Computed values

## luzonite Ga3AlAs4, point defect Pt_i, chemically ordered alloy, growth conditions giving the lowest formation energy, Δμ(Pt) = -1.24 eV with respect to elemental Pt
r2SCAN with HSE06 band edges results
remark: a lower state may be missing; not checked against measurements
formation energy with Fermi level at valence band top (charge +2): 2.79 eV
formation energy with Fermi level at valence band top (charge +1): 2.68 eV
formation energy with Fermi level at valence band top (charge 0): 2.93 eV
formation energy with Fermi level at valence band top (charge -1): 4.98 eV
formation energy with Fermi level at valence band top (charge -2): 6.91 eV
formation energy with Fermi level in mid gap: 2.93 eV

## magnesium zinc oxide (MgZnO2) in Pmc21, orthorhombic, point defect Er_Zn, ordered alloy, Δμ_Er = 0 eV and Δμ_Zn = 0 eV relative to the elemental phases
r2SCAN with HSE06 band edges results
remark: the guest's 4f shell is frozen; not checked against measurements
formation energy with Fermi level at valence band top (charge +1): -6.57 eV
formation energy with Fermi level in mid gap: -4.64 eV

## MgAl2O4 spinel in Fd-3m, Gd on Al's site, in the growth that favours it most, with chemical potentials relative to the elements of -1.38 eV for Gd and -0.2 eV for Al
r2SCAN with HSE06 band edges + a polaron self-interaction correction results
remark: not converged with the cell's size; the guest's 4f shell is frozen; not checked against measurements
formation energy with Fermi level at valence band top (charge +1): 2.00 eV

## rhombohedral lanthanum aluminum oxide in R-3c, rhombohedral, point defect Er_Al, for atomic reservoirs at Δμ(Er) = 0 eV and Δμ(Al) = 0 eV, zero being the pure element
r2SCAN with HSE06 band edges results
remark: the guest's 4f shell is frozen; not checked against measurements
formation energy with Fermi level at valence band top (charge 0): 1.77 eV
formation energy with Fermi level in mid gap: 1.77 eV

## wurtzite CdSe in P63mc, Bi on Se's site, in the growth that favours it most, with chemical potentials relative to the elements of 0 eV for Bi and -1.45 eV for Se
r2SCAN+rVV10 with HSE06 band edges results
remark: an unsure finite-size correction; not checked against measurements
formation energy with Fermi level at valence band top (charge +5): 0.72 eV